Computed values

DFT-r2SCAN run on Bi1 Cu1 O3 (Pnma), neutral bismuth vacancy defect, in the bismuth-rich limit (remark: ends as another defect, in which one Cu atom has moved into the empty site) finished: E_f = 6.21 eV
r2SCAN + spin-orbit coupling run on Fe4CoSi (P4/mmm) finished: MCA constant = -1.88 MJ/m³, E_MCA = -0.16 meV per magnetic atom
DFT-r2SCAN run on CaIr(BO3)2 (R-3) finished: calculated band-gap energy (incl. SOC) = 0.54 eV
DFT-r2SCAN run on B1 S5 Y6 (C2/m) finished: hyperbolic bandwidth = 0.00 eV
r2SCAN + spin-orbit coupling run on Fe1 Rh3 Zr8 (C222) finished: μ_orb of Fe (spins ∥ b) = 0.053 μB, Fe orbital moment for magnetization along the c axis = 0.049 μB
DFT-r2SCAN run on LaCeCu2O2Te2 (Pm) finished: per-atom electron population of the occupied Te(5s) states = 1.7, mean energy of the filled tellurium 5s states measured from the valence band edge = -12.26 eV, per-atom electron population of the occupied Te(5p) states = 4.7, mean energy of the filled tellurium 5p states measured from the valence band edge = -3.80 eV
DFT-r2SCAN run on Ca8Mg2Ir (C2/m) finished: electric field gradient Vzz at Ir = -18.4 ×10²¹ V/m², EFG asymmetry parameter η at the Ir site = 0.11
r2SCAN+rVV10 run on Ag1 Hg1 I2 (P-1) finished: electric field gradient Vzz at Hg = -55.1 ×10²¹ V/m², EFG asymmetry parameter η at the Hg site = 0.05, Hg quadrupolar coupling constant CQ (absolute value) = 515 MHz, position of the highest-frequency peak in the mercury NQR spectrum = 258 MHz